HfZrTaS6 [P312] was studied in r2SCAN+D3(BJ), where its mean atomic volume equals 21.3 Å³ per atom.

Within r²SCAN, Os substituting for Fe (site 2 of 3) in FeGa [R-3m] (1 in 13) is found to have an electronic DOS in a window of about ±0.4 eV centered on the Fermi energy of 0.515 states/eV per atom, a spin polarization near the Fermi level of -39.59 %, a net spin magnetisation per cell of 28.03 μ_B and a maximum site-projected spin moment of 2.628 μ_B.

Within HSE06, neutral In_Zn in zinc indium fluoride (ZnInF5) [C2/c, no. 15] (28 atoms per supercell) is found to have a calculated max. energy gap near E_F of 4.960 eV and a calculated energy separation between the highest filled and lowest empty states of 0.000 eV.

Within r²SCAN, the (001) face of Ti2Sn intermetallic [Pnma, no. 62] (8.6-Å-thick slab) is found to have a surface formation energy of 1.82 J/m2.

Within SCAN+rVV10, neutral V_Ge (site 5 of 5) in Ge5S2Se2Te [Cm, no. 8] (30-atom host supercell, chemical potentials taken from the elemental phases) (remark: doubtful: it includes the strain energy of another functional's geometry) is found to have a defect formation energy of 0.27 eV.

Within MACE-MPA-0 (machine-learned potential), CsCaSbBr6 [P312, no. 149] is found to have a formation enthalpy of -1.57 eV atom⁻¹.

The (110) face of Cs2TaF2Br4 [C2/m, no. 12] (18.3-Å-thick slab) was studied in WC, where its electronic DOS in a window of about ±0.2 eV centered on the Fermi energy equals 0.533 states/eV per atom.

The (010) face of palladium copper germanide (Pd6Cu5Ge) [Cmmm, no. 65] (12.6-Å-thick slab) was studied in PBEsol, where its work function equals 4.91 eV.

lead aluminum oxide (PbAl2O4) [Ama2, no. 40] was studied in SCAN, where its calculated bandgap equals 4.29 eV.

Within BLYP, the (11-20) face of barium gallium silicide (Ba2Ga3Si) [P-6m2, no. 187] (6.5-Å-thick slab) is found to have a work function of 2.21 eV.

Neutral Nb_Br (site 1 of 3) in Cs5Nb2S4Br9 [Immm, no. 71] (40 atoms per supercell) was studied in PBEsol, where its net spin magnetisation per cell equals 6 μ_B.

magnesium cadmium zinc oxide (Mg2CdZn2O5) [Imm2, no. 44] was studied in GW (G0W0@r2SCAN), where its calculated max. energy gap near E_F equals 2.278 eV and its calculated energy separation between the highest filled and lowest empty states equals 2.278 eV.

Within PET-OMAD-S (machine-learned potential), the (100) face of Sn2SbSe4 [Fdd2, no. 43] (6.9-Å-thick slab) is found to have a surface formation energy of 0.33 J/m2.

Within vdW-DF3-opt2, Sb_Ir in Nb3Ir intermetallic [Pm-3n, no. 223] (1 of 8 replaced) (remark: doubtful: it includes the strain energy of another functional's geometry) is found to have an energy of substitution of 1.12 eV.

Within PBEsol, the (101) surface of Ti4MoIr5 [P4/mmm] (8.5 Å film) is found to have an electronic DOS in a window of about ±0.2 eV centered on the Fermi energy of 0.964 states/eV per atom.

Al_Co in TiVMoCo intermetallic [P4mm, no. 99] (1 of 8 replaced) was studied in PBEsol, where its electronic DOS in a window of about ±0.4 eV centered on the Fermi energy equals 0.979 states/eV per atom, its spin polarization near the Fermi level equals 3.76 %, its net spin magnetisation per cell equals 1.84 μ_B and its maximum site-projected spin moment equals 0.612 μ_B.